DFT results

r2SCAN+rVV10 gives the band of the antisymmetric C-H stretch of CH3 bonded to C (2 modes per cell) at the reacting site after the step OH* + EtSH → SEt* + H2O on hydroxylated monoclinic HfO2(-111) with terminal and bridging OH densities of 2.3 and 2.3 nm⁻² respectively (1.3 nm² supercell) (remark: such values missed their lab check in r2SCAN+rVV10; the product may have lower forms) a harmonic vibrational frequency (intensity-weighted average) of 3082 cm-1, a band position with Morse anharmonic correction of 2953 cm-1 and a harmonic wavenumber after deuteration (H → D) of 2281 cm-1.

HSE06-D3(BJ)//r2SCAN+rVV10 gives a full inhibitor layer of imidazole (bound by imidazole → imidazole*) on amorphous Al2O3 film surface with an areal OH density of 7.2/nm² (A = 1.11 nm², θ = 1.8 molecules nm⁻²) (remark: r2SCAN+rVV10 missed its lab check on layers' densities and losses; one more molecule would fit; one patch of a glass that a learned potential made; the slab has a lower form) an average reaction energy per molecule of -1.30 eV and a reaction energy of re-inserting the least stable molecule into the layer of -1.11 eV.

ωB97M-V/C-PCM//B3LYP-D4 predicts that the Si-N bond-breaking reaction in wet etching of silicon nitride by aqueous HF plus H3O⁺ (cluster model Si(NH2)3-N(SiH3)2) (extra explicit H2O: 3, etchant: 1 mol/L, preassociated, mechanism: associative, path: alternative to lowest found) (remark: this method missed its lab check; ωB97M-V's Si-N barriers are far below those from measured etch rates) has a ΔG‡(25 °C, largest rise from reactants or any earlier minimum) of 97.7 kJ/mol.

PBEsol ΔSCF on r2SCAN+rVV10 geometries gives a C atom (in C7H19HfN2O; bonded to 3 H and C; one of 2 alike) of the adsorbed product of the step O-Hf(NEtMe)3* + MeOH → O-Hf(NEtMe)2(OMe)* + HNEtMe (earlier: Hf(NEtMe)4 binds at O-H and loses NEtMe as HNEtMe) on SiO2(101) (α-cristobalite, single SiOH: 4.9 nm⁻²) (surface concentration Γ = 0.61 nm⁻²) (remark: not checked against measurements; the product may have lower forms) a C 1s BE shift referenced to C attached to 3 H and one C in TEMAHf vapor of -0.47 eV.